DFT results

DFT-r2SCAN gives the Ti-Nb-Pd compound TiNbPd14 (Cmmm) an alloy formation enthalpy from the I4/mmm parent compounds TiPd7 and NbPd7 of -3.776 meV per atom.